Compound	Symmetry	Case	Functional	Remark	Effective activation energy for divacancy-mediated diffusion along the c axis at 300 °C (formation + migration) [eV]
tetragonal Mo$_5$Si$_3$	I4/mcm, no. 140	Si excess of 0.2 at.%	RPBE + dilute-defect thermodynamics	the same calculation in r2SCAN missed its lab check on diffusion in compounds; a lower path may exist	4.58